Simulation summary

Ga [I4̄3d, cubic], -3% uniaxial strain along [110]; DFT-PBE; density: 6.138 g cm⁻³; avg. NN distance rNN: 2.817 Å; smallest first-neighbour distance of gallium: 2.817 Å; d_max from Ga to its first coordination shell: 2.881 Å; average transverse strain: 1.351 %; vs lab value: unstrained Ga (alpha (A11), Cmce): density = 5.91 g/cm³
H₂KNaO₂ [Pm, monoclinic]; DFT-PBEsol; density: 2.018 g cm⁻³; avg. NN distance rNN: 1.461 Å; lattice constant a: 3.879 Å; cell parameter along the b axis: 3.837 Å; cell length c: 5.528 Å; β (conventional cell): 106.0 deg